Calculated properties

## GdVO4 (P4/nbm, no. 125), -3% [110] uniaxial strain
HISS results
theoretical electronic band gap: 4.47 eV

## Ta3NbW2Cu2 (Pmm2, no. 25)
HSE06 results
theoretical electronic band gap: 0.00 eV

## MgZn3Se2Te2 (Cm, no. 8)
DD-r2SCANH results
theoretical electronic band gap: 2.27 eV

## SrNiAuCd (R3m, no. 160)
SCAN results
theoretical electronic band gap: 0.00 eV

## Y2Rh3Al (R-3m, no. 166)
AM05 results
theoretical electronic band gap: 0.00 eV

## TaNb2Co6Cu3 (Immm)
vdW-DF3-opt1 results
theoretical electronic band gap: 0.00 eV

## D019 Fe3Sn (P63/mmc, no. 194), (0001) biaxial strain, ε = +1.2%
HSE06 results
theoretical electronic band gap: 0.00 eV

## Gd6TeO12 (R-3)
HSEsol results
theoretical electronic band gap: 4.41 eV